Calculated properties

Crystal; System; Theory; Remark; Eb/n relative to isolated adatoms (positive = attractive) [eV]; Adatom detachment energy (one atom, final state an isolated adatom) [eV]; Formation energy per atom relative to the bulk metal [eV]; Eb = (E_slab + n E_atom − E_cluster/slab)/n [eV]
a 3-atom Ti cluster on bare TiN(100); lowest form found, unreacted with the surface; r2SCAN+rVV10; "this method missed its lab check; its magnetic state differs between methods"; 0.88; 1.32; 1.29; 3.59